Calculated properties

When a 2D form of BiSb₃Se₂Te₄ (Pm, no. 6) (1 layer) is calculated with HSE06@PBE, the calculated min. direct gap is 1.284 eV.
When the (110) NiZnSb surface (F4̄3m, no. 216) (4.1 Å film) is calculated with DFT (PBE) (remark: doubtful), the density of states within about 0.2 eV of the Fermi energy is 0.669 states/eV per atom.
When the (110) surface of chalcopyrite CuGaSe2 (I-42d) (3.9 Å film) is calculated with DFT (PBE), the calculated min. direct gap is 1.884 eV. As measured, bulk CuGaSe2 (chalcopyrite, I-42d) has a band gap of 1.68 eV.
We ran LAK on the (10-11) surface of Mg3P2 (P-3m1) (12.5 Å film) and found that its E_vac − E_CBM is 3.93 eV.
We ran PBE+D3(BJ) on a 2D form of MoReS₄ (Pm, no. 6) (4 layers) and found that its density of states within about 0.2 eV of the Fermi energy is 0.470 states/eV per atom.
When the (010) surface of BaAg2SnS4 (I222) (7.1 Å film) is calculated with HSEsol, the valence band maximum below the vacuum level is 6.44 eV.
When ordered In₀.₂Ga₀.₂Al₀.₆As (Cm, no. 8) is calculated with DFT (PBEsol), the bulk modulus is 68 GPa.
We ran r2SCAN meta-GGA on the (100) D022 NbAl₃ surface (3.8 Å film) and found that its surface energy γ is 2.15 J m⁻².
We ran DFT-LDA on Ti₃Mo₃C₂N₄ (P3m1, no. 156) and found that its density of states within about 0.4 eV of the Fermi energy is 0.417 states/eV per atom.
When the (112̄0) ordered PbSe₀.₅Te₀.₅ surface (R3̄m, no. 166) (4.4 Å film) is calculated with DFT (PBEsol), the E_vac − E_CBM is 3.51 eV.
When the (100) PbMgO₂ surface (P4/nmm, no. 129) (4.8 Å film) is calculated with DFT (PBE), the surface energy γ is 1.04 J m⁻².
We ran r2SCAN+rVV10 on B19 MoIr (Pmma, no. 51) and found that its density of states within about 0.2 eV of the Fermi energy is 0.657 states/eV per atom and its average band velocity magnitude at EF is 5.614 10⁵ m/s.